Computed values

amorphous HfO2 with 6.7 OH per nm², reaction O-H* + GaCl3 → O-GaCl2* + HCl at a full inhibitor layer of aniline (bound by aniline + OH* → C6H6N* + H2O; 4.2 per nm²), 1.19 nm² cell by HSE06-D3(BJ)//r2SCAN+rVV10 (remark: not checked against measurements; one patch of a glass that a learned potential made) → transition-state energy (relative to the separated reactants) 0.52 eV, activation barrier (from the adsorbed state) 1.66 eV, shift of the transition-state energy by the inhibitor (inhibited less uninhibited surface, each at its best site) 1.87 eV, reaction energy (from the separated reactants to the adsorbed products) 0.34 eV, reaction energy (from the separated reactants to the separated products) -0.23 eV
clean (111) surface of copper, reaction AlCl3 → AlCl2* + Cl* at a full inhibitor layer of aniline (bound by aniline → C6H6N* + ½ H2; 5.4 per nm²), simulation cell cross-section 1.48 nm² by rev-vdW-DF2//r2SCAN+rVV10 (remark: not checked against measurements; an inhibitor lifts off the surface, over an unknown barrier; includes a rearrangement of the surface; the top may be a constrained point on the way into the layer) → transition-state energy (relative to the separated reactants) -0.02 eV, shift of the transition-state energy by the inhibitor (inhibited less uninhibited surface, each at its best site) 1.01 eV
(101) face of α-cristobalite (SiO$_{2}$) bearing 4.9 single silanol groups per square nanometer, reaction O-H* + HfCl4 → O-HfCl3* + HCl at a full inhibitor layer of (dimethylamino)trimethylsilane (bound by SiMe3(NMe2) + H* → SiC3H9* + C2H7N; 2.5 per nm²), less one molecule per cell,, simulation cell cross-section 1.63 nm² by HSE06-D3(BJ)//r2SCAN+rVV10 (remark: not checked against measurements; from a constrained structure, not a true saddle) → transition-state energy (relative to the separated reactants) -0.54 eV, activation barrier (from the adsorbed state) 0.69 eV, shift of the transition-state energy by the inhibitor (inhibited less uninhibited surface, each at its best site) 0.37 eV
amorphous MoO3 with 4.1 OH per nm² (a model of molybdenum's native oxide), carrying the product of O-H* + MoCl5 → O-MoCl4* + HCl (with that O pulled off the surface), reaction MoOCl4* + H2 → MoHOCl3* + HCl, simulation cell cross-section 1.46 nm² by HSE06-D3(BJ)//r2SCAN+rVV10 (remark: not checked against measurements; an approximate top, which may be no true saddle; one patch of a glass that a learned potential made; the precursor's own reaction is doubtful) → transition-state energy (relative to the separated reactants) 1.29 eV
hydroxylated monoclinic ZrO$_{2}$(-111) facet bearing 4.5 bridging OH groups per square nanometer, reaction O-H* + HfCl4 → O-HfCl3* + HCl at a full inhibitor layer of (dimethylamino)trimethylsilane (bound by SiMe3(NMe2) + H* → SiC3H9* + C2H7N; 3.0 per nm²), simulation cell cross-section 1.33 nm² by ωB97M-V//r2SCAN+rVV10 (remark: not checked against measurements; from a constrained structure, not a true saddle; the top may be a constrained point on the way into the layer) → transition-state energy (relative to the separated reactants) 0.96 eV, shift of the transition-state energy by the inhibitor (inhibited less uninhibited surface, each at its best site) 3.37 eV
a-Al$_{2}$O$_{3}$ with a surface OH coverage of 7.2 per nm², reaction [C6H6N]* + InMe3 → Me* + [C6H6N]InMe2 (InMe3 = trimethylindium) at a full inhibitor layer of aniline (bound by aniline + OH* → C6H6N* + H2O; 4.5 per nm²), simulation cell cross-section 1.11 nm² by optB88-vdW//r2SCAN+rVV10 (remark: not checked against measurements; one patch of a glass that a learned potential made; the slab has a lower form) → transition-state energy (relative to the separated reactants) 1.55 eV, activation barrier (from the adsorbed state) 2.11 eV, reaction energy (from the separated reactants to the adsorbed products) 1.37 eV, reaction energy (from the separated reactants to the separated products) 2.23 eV
clean (0001) surface of ruthenium, reaction Ru(EtCp)2 → C14H17Ru* + H* (by C-H scission; Ru(EtCp)2 = bis(ethylcyclopentadienyl)ruthenium) at a full inhibitor layer of benzoic acid (bound by PhCOOH → C7H5O2* + ½ H2; 1.9 per nm²), simulation cell cross-section 1.57 nm² by r2SCAN+rVV10 (remark: not checked against measurements; the inhibitors move aside, over an unknown barrier) → transition-state energy (relative to the separated reactants) 0.73 eV, activation barrier (from the adsorbed state) 1.69 eV, shift of the transition-state energy by the inhibitor (inhibited less uninhibited surface, each at its best site) 3.02 eV, reaction energy (from the separated reactants to the adsorbed products) 0.55 eV
clean (100) surface of TiN, reaction Ru(tmm)(CO)3 → Ru(tmm)(CO)2* + CO* (Ru(tmm)(CO)3 = tricarbonyl(trimethylenemethane)ruthenium) at a full inhibitor layer of 1,3-dimethylimidazol-2-ylidene (bound by IMe → C5H7N2* + ½ H2; 3.4 per nm²), less one molecule per cell,, simulation cell cross-section 1.78 nm² by rev-vdW-DF2//r2SCAN+rVV10 (remark: not checked against measurements; a higher saddle may lie on the way; an unconfirmed saddle; its electronic state is in doubt) → transition-state energy (relative to the separated reactants) 0.92 eV, activation barrier (from the adsorbed state) 1.47 eV, shift of the transition-state energy by the inhibitor (inhibited less uninhibited surface, each at its best site) 1.22 eV
W(110), with half a layer of O in threefold hollows (2×1), reaction [C4H9S]* + HfCl4 → Cl* + [C4H9S]HfCl3* at a full inhibitor layer of butanethiol (bound by BuSH → C4H9S* + ½ H2; 5.3 per nm²), less one molecule per cell,, 1.70 nm² cell by r2SCAN+rVV10 (remark: not checked against measurements; the reference layer relaxed to a lower form; the top may be a constrained point on the way into the layer) → transition-state energy (relative to the separated reactants) 0.54 eV
clean (0001) surface of cobalt, reaction [C2H5O]* + MoCl5 → Cl* + [C2H5O]MoCl4* at a full inhibitor layer of ethanol (bound by EtOH → C2H5O* + ½ H2; 5.4 per nm²), less one molecule per cell,, simulation cell cross-section 1.47 nm² by optB88-vdW//r2SCAN+rVV10 (remark: not checked against measurements; from a constrained structure, not a true saddle; its electronic state is in doubt; the reference layer relaxed to a lower form) → transition-state energy (relative to the separated reactants) -1.87 eV, activation barrier (from the adsorbed state) 1.22 eV
amorphous RuO$_{2}$ film on Ru(0001) bearing 3.8 OH/nm² (model of the native oxide on Ru), reaction [C5H7O2]* + Ru(tmm)(CO)3 → [C5H7O2]Ru(tmm)(CO)2* + CO (Ru(tmm)(CO)3 = tricarbonyl(trimethylenemethane)ruthenium) at a full inhibitor layer of acetylacetone (enol) (bound by Hacac + OH* → C5H7O2* + H2O; 2.5 per nm²), less one molecule per cell,, simulation cell cross-section 1.57 nm² by r2SCAN+rVV10 (remark: not checked against measurements; a structure isn't fully relaxed; from a constrained structure, not a true saddle; one patch of a glass that a learned potential made; the true top may be higher) → transition-state energy (relative to the separated reactants) 2.07 eV
hydroxylated hexagonal La2O3(0001), with 10.0 OH per nm², reaction O-H* + HfCp(NMe2)3 → O-Hf(NMe2)3* + CpH (HfCp(NMe2)3 = (cyclopentadienyl)tris(dimethylamido)hafnium), 1.20 nm² cell by HSE06-D3(BJ)//r2SCAN+rVV10 (remark: r2SCAN+rVV10 missed its lab check on barriers; a lower path may exist; other bonds change too; the slab has a lower form; the surface has many forms, and lower ones may exist) → transition-state energy (relative to the separated reactants) -0.89 eV
θ-TaN(0001), with a full layer of NH in the places of the next N, reaction N-H* + MoF6 → N-MoF5* + HF, 0.89 nm² cell by rev-vdW-DF2//r2SCAN+rVV10 (remark: r2SCAN+rVV10 missed its lab check on barriers; its electronic state is in doubt) → transition-state energy (relative to the separated reactants) 0.18 eV